Simulation summary

AlWO4 [C2/m] | r2SCAN | reflectance at 58.4 nm by TDDFT 15.8 % | reflectance at 30.4 nm by TDDFT 0.68 % | depth of absorption at 58.4 nm by TDDFT 5.9 nm | depth of absorption at 30.4 nm by TDDFT 20.1 nm
tetragonal barium tungstate | r2SCAN | reflectance at 58.4 nm by TDDFT 7.5 % | reflectance at 30.4 nm by TDDFT 0.67 % | depth of absorption at 58.4 nm by TDDFT 7.8 nm | depth of absorption at 30.4 nm by TDDFT 28.2 nm
Re3Tc [P63/mmc] | LDA | reflectance at 58.4 nm by TDDFT 47.5 % | reflectance at 30.4 nm by TDDFT 0.29 % | depth of absorption at 58.4 nm by TDDFT 3.8 nm | depth of absorption at 30.4 nm by TDDFT 22.8 nm
diaspore (aluminium oxyhydroxide) | r2SCAN | reflectance at 58.4 nm by TDDFT 25.3 % | reflectance at 30.4 nm by TDDFT 1.26 % | depth of absorption at 58.4 nm by TDDFT 4.9 nm | depth of absorption at 30.4 nm by TDDFT 18.3 nm
AlPO4 [Cmcm] | r2SCAN | reflectance at 58.4 nm by TDDFT 17.8 % | reflectance at 30.4 nm by TDDFT 1.22 % | depth of absorption at 58.4 nm by TDDFT 5.3 nm | depth of absorption at 30.4 nm by TDDFT 19.6 nm
ordered Cs0.5Rb0.5S4 [C2] | LDA | reflectance at 58.4 nm by TDDFT 4.8 % | reflectance at 30.4 nm by TDDFT 0.18 % | depth of absorption at 58.4 nm by TDDFT 17.2 nm | depth of absorption at 30.4 nm by TDDFT 172.4 nm | depth of absorption at 30.4 nm over that at 58.4 nm 10.0
Mo11Rh [Immm] | LDA | reflectance at 58.4 nm by TDDFT 33.4 % | reflectance at 30.4 nm by TDDFT 6.98 % | depth of absorption at 58.4 nm by TDDFT 5.8 nm | depth of absorption at 30.4 nm by TDDFT 4.6 nm
Ru2BeO [P3m1] | r2SCAN | reflectance at 58.4 nm by TDDFT 29.1 % | reflectance at 30.4 nm by TDDFT 1.04 % | depth of absorption at 58.4 nm by TDDFT 4.1 nm | depth of absorption at 30.4 nm by TDDFT 20.1 nm
Cs2LiAlBr6 [Fm-3m] | LDA | reflectance at 58.4 nm by TDDFT 8.1 % | reflectance at 30.4 nm by TDDFT 0.40 % | depth of absorption at 58.4 nm by TDDFT 15.5 nm | depth of absorption at 30.4 nm by TDDFT 114.6 nm | depth of absorption at 30.4 nm over that at 58.4 nm 7.4
OsIr3PtBe3 [P4mm] | r2SCAN | reflectance at 58.4 nm by TDDFT 30.1 % | reflectance at 30.4 nm by TDDFT 1.59 % | depth of absorption at 58.4 nm by TDDFT 5.0 nm | depth of absorption at 30.4 nm by TDDFT 16.5 nm
BeAl2O4 [Pnma] | r2SCAN | reflectance at 58.4 nm by TDDFT 29.6 % | reflectance at 30.4 nm by TDDFT 1.2 % | depth of absorption at 58.4 nm by TDDFT 4.5 nm | depth of absorption at 30.4 nm by TDDFT 20.8 nm
TcRuSi2 [Fm-3m] | LDA | reflectance at 58.4 nm by TDDFT 35.0 % | reflectance at 30.4 nm by TDDFT 0.47 % | depth of absorption at 58.4 nm by TDDFT 7.8 nm | depth of absorption at 30.4 nm by TDDFT 24.5 nm
α-lithium aluminum oxide [R-3m] | r2SCAN | reflectance at 58.4 nm by TDDFT 32.2 % | reflectance at 30.4 nm by TDDFT 1.1 % | depth of absorption at 58.4 nm by TDDFT 4.6 nm | depth of absorption at 30.4 nm by TDDFT 21.5 nm